| crystal | symmetry | case | lab value | theory | remark | ionization potential [eV] |
|---|---|---|---|---|---|---|
| hexagonal boron nitride | P-6m2, #187 | free-standing 2D crystal, 4-layer | - | PBEsol | doubtful | 5.9 |
| trigonal In3PAs2 | P3m1, #156 | (11-20) surface plane, 8.5 Å thin film | - | PBE | - | 5.0 |
| orthorhombic Ga2AlN3 | Immm, #71 | (010) surface plane, 8.3 Å thin film | - | LDA | - | 4.9 |
| wurtzite MgO | P63mc | (10-10) surface, 14.3 Å film | MgO (Fm-3m): ionisation energy = 6.7 eV (MIES) | r2SCAN+D3(BJ) | - | 5.7 |
| tetragonal CdZn4Se5 | I-4m2, #119 | (100) surface plane, 6.2 Å thin film | - | PBEsol | - | 5.7 |
| rock-salt PbTe | Fm-3m | (001) surface, 12.9 Å film | PbTe (Fm-3m): ionisation energy = 5 eV (sum of gap and electron affinity) | PBEsol | doubtful: the k-points may have missed a band edge, or a crossing of bands | 4.6 |
| orthorhombic CsHClF | Ima2, #46 | (010) surface plane, 10.3 Å thin film | - | optB86b-vdW | - | 6.7 |
| rhombohedral CdZn4S4Se | R3m, #160 | (11-20) surface plane, 7.9 Å thin film | - | PBEsol | - | 6.0 |
| CuPt-ordered InGaP2 | R3m, #160 | (11-20) surface plane, 6.0 Å thin film | - | HSE06@PBE | - | 5.7 |
| HfZrS3Se | - | sheet | - | LDA | - | 6.1 |
| CuPt-ordered Ga2AsSb | R3m, #160 | (11-20) surface plane, 8.3 Å thin film | - | PBE | - | 4.7 |
| monoclinic In4TeSe2S | Cm, #8 | free-standing 2D crystal, 2-layer | - | HSE06@PBE | doubtful | 5.7 |
| rhombohedral AlBN2 | R3m, #160 | (11-20) surface plane, 7.2 Å thin film | - | HSE06@PBE | - | 5.8 |
| tetragonal NaAg2SbS4 | I-42m, #121 | (100) surface plane, 12.1 Å thin film | - | PBE+D3(BJ) | - | 5.4 |
| hafnium pentatelluride | - | free-standing 2D crystal | - | RPBE | doubtful: the k-points may have missed a band edge, or a crossing of bands | 4.4 |
| orthorhombic GeSiO4 | Cmmm, #65 | (010) surface plane, 9.2 Å thin film | - | PBE | - | 7.8 |